DFT results

non-crystalline InGaZnO4 formed by cooling at 270 kelvin per picosecond, In atom (with a share of the trapped electrons; neighbours O at 2.14, 2.23, 2.24, 2.38 and 2.63 Å; nearest metal In at 2.80 Å; 5.23 Å from the defect) at an O vacancy holding one H (charge -1; as H on metal; the missing O was bonded to 2 In and 2 Ga; nearest metals Ga at 1.8 Å, Ga at 2.3 Å, In at 2.5 Å, Zn at 3.4 Å and In at 3.5 Å) by LAK ΔSCF on r²SCAN geometries (remark: not checked against measurements; a learned potential made the glass; the structure isn't a minimum in HSE06; it may ionize in a larger cell; metals trap two of the electrons, and in HSE06 such forms are almost never as stable as charge +1; includes a lasting rearrangement of the glass; without the cell's charged background, about 0.2 eV higher per unit of positive charge) -> core-level In 3d binding-energy shift (relative to its element's mean in the defect-free film) -0.14 eV
amorphous HfO2 with 6.7 OH per nm², reaction [CH3O3S]* + HfCp(NMe2)3 → NMe2* + [CH3O3S]Hf(C5H5)(NMe2)2* (HfCp(NMe2)3 = (cyclopentadienyl)tris(dimethylamido)hafnium) at a full inhibitor layer of methanesulfonic acid (bound by MeSO3H + OH* → CH3SO3* + H2O; 4.2 per nm²), less one molecule per cell,, 1.19 nm² cell, gas at 10 Pa by transition-state theory on r²SCAN+rVV10 (remark: not checked against measurements; from a constrained structure, not a true saddle; one patch of a glass that a learned potential made; the reference layer relaxed to a lower form; with estimated vibrations) -> log10 of the prefactor of the reaction from the adsorbed state in s⁻¹ (250 °C) 8.1, log10 of the rate constant of the reaction from the adsorbed state in s⁻¹ (250 °C) -8.8
amorphous oxide of In and Ga in the atomic ratio 3:1, In atom (neighbours O at 2.12, 2.13, 2.22, 2.27 and 2.44 Å; H at 1.88 Å; nearest metal In at 3.14 Å; 1.88 Å from the defect) at an O vacancy holding one H (charge +1; as H on metal; the missing O was bonded to 4 In; nearest metals In at 2.0 Å, In at 2.4 Å, In at 2.5 Å, In at 2.6 Å and In at 3.2 Å) by HSE06 ΔSCF on r²SCAN geometries (remark: not checked against measurements; a learned potential made the glass; without the cell's charged background, about 0.2 eV higher per unit of positive charge) -> core-level In 3d binding-energy shift (relative to its element's mean in the defect-free film) 0.16 eV
the gas-phase dissociative electron attachment e⁻ + Me2SO2 → CH3SO2 + CH3⁻, parent molecule: dimethyl sulfone by CCSD(T)//ωB97X-D3(BJ) (remark: not checked against measurements) -> thermochemical threshold energy at 0 K 2.97 eV
Nb5Se4 (space group I4/m) by r2SCAN meta-GGA -> lattice constant a 9.938 Å, lattice constant c 3.454 Å; vs lab value: a = 9.868, c = 3.447 Å (Ti5Te4 type, single crystal, single-crystal X-ray diffraction)
amorphous SiO2 with 4.1 OH per nm², reaction Ru(acac)2(CO)2 → Ru(acac)2(CO)* + CO (Ru(acac)2(CO)2 = bis(acetylacetonato)dicarbonylruthenium) at a full inhibitor layer of acetic acid (bound by AcOH + OH* → C2H3O2* + H2O; 3.4 per nm²), 1.45 nm² cell by r²SCAN+rVV10 (remark: not checked against measurements; one patch of a glass that a learned potential made; the separated products may be too high; the slab has a lower form) -> reaction energy (from the separated reactants to the separated products) 1.42 eV
Mo(321) surface with adsorbed Mo(CH3C(O)CHC(CH2)O) by rev-vdW-DF2 -> Mo-O bond length within the adsorbate 1.99 Å, longest C-O bond length within the adsorbate 1.40 Å
CH3/W(110), A = 1.14 nm² by r²SCAN+rVV10//rev-vdW-DF2 -> mean adsorption energy per adsorbate (negative if bound) (0.9 per nm²) -2.76 eV, mean adsorption energy per adsorbate (negative if bound) (3.5 per nm²) -2.75 eV, mean adsorption energy per adsorbate (negative if bound) (5.3 per nm²) -2.64 eV, mean adsorption energy per adsorbate (negative if bound) (7.0 per nm²) -2.42 eV, mean adsorption energy per adsorbate (negative if bound) (8.8 per nm²) -2.24 eV, mean adsorption energy per adsorbate (negative if bound) (10.5 per nm²) -2.00 eV
reaction Ir(acac)(CO)2(g) + 3 NH3(g) → Ir(s) + 3 HCN(g) + 4 CO(g) + 13/2 H2(g), acac: acetylacetonate by r²SCAN+rVV10//rev-vdW-DF2 (remark: this method missed its lab check, putting depositions too far uphill) -> electronic reaction energy 12.04 eV, reaction free energy with each gas at 1 bar (200 °C) 4.06 eV, reaction free energy with each gas at 1 bar (300 °C) 2.76 eV, reaction free energy with each gas at 1 bar (400 °C) 1.45 eV
gaseous BF2(OMe2), name: (dimethyl ether)difluoroboron by ωB97M-V//ωB97X-D3(BJ) (remark: not checked against measurements) -> adiabatic ionization energy 4.82 eV
gas-phase ion-pair formation e⁻ + CH2NHMe → NHMe⁺ (rearranged) + CH2⁻ + e⁻, parent molecule: methylaminomethyl radical by PBE0-D3(BJ)//ωB97X-D3(BJ) (remark: not checked against measurements) -> thermochemical threshold energy at 0 K 9.78 eV
pair of neutral Sc and W atoms in vacuum, lowest electronic state found, relative to the separated-atom limit by scalar-relativistic ωB97M-V (remark: not checked against measurements; lacks spin-orbit coupling, which matters here) -> interaction energy (1 Å apart) 133.9 eV, interaction energy (1.1 Å apart) 82.87 eV, interaction energy (1.2 Å apart) 51.12 eV, interaction energy (1.3 Å apart) 30.82 eV, interaction energy (1.4 Å apart) 17.99 eV, interaction energy (1.5 Å apart) 10.07 eV
gaseous AlH3(OMe2), name: (dimethyl ether)trihydridoaluminium by ωB97M-V//ωB97X-D3(BJ) (remark: the ion is at best metastable) -> Al 3p share of the extra electron's orbital in the fragmented anion 81 %, Al 3s share of the extra electron's orbital in the fragmented anion 10 %, H 1s share of the extra electron's orbital in the fragmented anion 6 %, root-mean-square radius of the extra electron's orbital in the fragmented anion 2.3 Å
w-AgI with a 180° domain wall on (31-40), IDB* inversion domain boundary, kinks every 3½ unit cells, wall step by motion of these kinks by LDA on r²SCAN+rVV10 geometries (remark: not checked against measurements; a lower form on the path isn't counted) -> wall energy 6 mJ/m², barrier for the whole wall to move one step 26.5 mJ/m²
In-Ga-Zn oxide (amorphous, 5:1:3 metal atomic ratio), In atom (bonded to 6 O; 3.81 Å from the defect) at an O vacancy holding one H (charge -1; as H on metal; the missing O was bonded to 3 In and 1 Zn; nearest metals In at 1.7 Å, Zn at 2.1 Å, In at 2.5 Å, In at 2.6 Å and In at 3.4 Å) by HSE06 on r²SCAN geometries (remark: such values missed their lab check, which had only other elements; a learned potential made the glass; it may ionize in a larger cell; metals trap two of the electrons, and in HSE06 such forms are almost never as stable as charge +1) -> quadrupole coupling C_Q of ¹¹⁵In -111 MHz
AlN(0001) (0.75 ML NH2 + 0.25 ML NH3, occupying all Al top sites), etch step *Al + *NH2 + HCl(g) + H2O(g) → *Al-Cl + H2O(g) + NH3(g) (HCl turning NH2 into NH3, with H2O as the proton's relay), cell area 1.00 nm² by HSE06-D3(BJ)//r²SCAN+rVV10 (remark: not checked against measurements; the polar slab has an unscreened field) -> activation barrier (from an intermediate) 1.37 eV, transition-state energy (relative to the separated reactants) -0.38 eV, reverse barrier (from the adsorbed products) 1.44 eV